First-principles data

The (12-32) surface of Zr2Ti3Os (R-3m) was studied in DFT (r2SCAN), where its surface energy equals 2.26 J m-2.
orthorhombic GaHgSbTe (Pmn2<sub>1</sub>) was studied in QSGW, where its minimum vertical gap E<sub>g</sub>,dir in qsGW equals 0.52 eV.